Simulation summary

DFT (r2SCAN) predicts that ordered Pt3Si0.5Ge1.5 [C2/m] (+1.6% uniaxial strain along [100]) has a min. optical phonon freq. at Γ (imag. as negative) of 46.79 cm^-1.
DFT (PBEsol) predicts that AgCdLaSb2 [P3m1] (+3% shear strain between [11-20] and [1-100]) has a min. optical phonon freq. at Γ (imag. as negative) of 41.98 cm^-1.
HSE06+D3 gives C2H6Zn [P2_1/c] (at 1 GPa) a min. optical phonon freq. at Γ (imag. as negative) of 59.04 cm^-1.
vdW-DF-cx predicts that CdHg2Zn2Se5 [I-4m2] has a computed lowest direct band-gap energy E_dir of 0.186 eV.